Calculated properties

the clean distorted cubic TaN(100) surface with an adsorbed Zn_6 cluster (lowest form found, unreacted with the surface) was studied in RPBE (remark: the same calculation in r2SCAN+rVV10 missed its lab check; a larger cell may hold a lower, longer shape; a soft, vacancy-free slab, unlike the real crystal), where its binding energy per atom against isolated adatoms (positive if bound) equals 0.27 eV, its energy to detach one atom as an isolated adatom equals 0.27 eV, its energy per atom relative to the bulk metal equals 0.32 eV, its binding energy per atom against free atoms (positive if bound) equals 0.42 eV, its energy to split into adsorbed clusters of 4 and 2 atoms equals 0.46 eV and its energy to split into adsorbed clusters of 3 and 3 atoms equals 0.45 eV.
Within DFT (PBEsol), 4-atom Re cluster on the Pt(111) surface (lowest form found, unreacted with the surface) (remark: the same calculation in r2SCAN+rVV10 missed its lab check) is found to have a binding energy per atom against isolated adatoms (positive if bound) of 1.22 eV, an energy to detach one atom as an isolated adatom of 1.91 eV, an energy per atom relative to the bulk metal of 1.77 eV, a binding energy per atom against free atoms (positive if bound) of 7.01 eV and an energy to split into adsorbed clusters of 2 and 2 atoms of 2.58 eV.